Q: What does r2SCAN give for orthorhombic AlInBSb3 in Imm2, #44?
A: The density of states within about 0.2 eV of the Fermi energy is 0.031 states/eV per atom.

Q: What does PET-MAD-S 1.6+D3(BJ) (machine-learned potential) give for cubic NaFr2AsBr6 in Fm-3m, #225 (remark: without LO-TO splitting)?
A: The highest phonon wavenumber at q = 0 (without LO–TO splitting) is 191 cm^-1.

Task: estimate the LDA result for a nanosheet of triclinic CoAuF6 in P-1, #2 (number of layers: 3) (remark: doubtful).
Answer: largest local spin magnetic moment μ_spin 2.903 Bohr magnetons

Task: estimate the PBEsol result for PdPt3Te3Se5 in R3.
Answer: cell volume per atom 20.9 Å^3/atom

Q: What does LDA give for monoclinic Ni2ZrHf2Si3 in C2/m, #12?
A: The density of states within about 0.4 eV of the Fermi energy is 0.538 states/eV per atom.

Task: estimate the PET-OMat-S (machine-learned potential) result for the (110) surface of Hf4ZrC5 in I4/mmm (9.2 Å film).
Answer: surface energy 1.70 J/m2

Task: estimate the HSE06 result for the (11-20) rhombohedral AlPt6Ba2P surface in R-3m, #166 (9.8 Å thick layer).
Answer: calculated E_g 0.00 eV

Q: What does HSE06 give for rhombohedral Sn4MgTe5 in R-3m, #166 (remark: doubtful: the gap is so narrow that the bands may be inverted)?
A: The directional harmonic mean hole mass ⟨1/m_h*⟩⁻¹ is 0.068 m_0.

Q: What does LDA give for Ni-site Hf (Hf_{Ni}) in rhombohedral NiLaO3 in R-3c, #167 (25% Hf doping)?
A: The density of states within about 0.4 eV of the Fermi energy is 0.338 states/eV per atom, the spin polarisation of the electronic states near the Fermi level is 7.94 %, the total spin moment per cell is 1.39 Bohr magnetons and the largest local spin magnetic moment μ_spin is 0.518 Bohr magnetons.

Task: estimate the r2SCAN result for a nanosheet of ordered In0.5Ga0.5Te.
Answer: unit-cell edge length a 4.209 Å and thickness excluding van der Waals radii 5.264 Å

Q: What does HSE12s give for the (11-20) surface of Cr3N in P6322 (9.2 Å film)?
A: The density of states within about 0.2 eV of the Fermi energy is 0.467 states/eV per atom.

Task: estimate the r2SCAN+rVV10 result for a nanosheet of monoclinic SnWS4 in Cm, #8 (number of layers: 4).
Answer: avg. NN distance r_NN 2.440 Å, thickness excluding van der Waals radii 21.12 Å and mean spacing of neighbouring layers 5.986 Å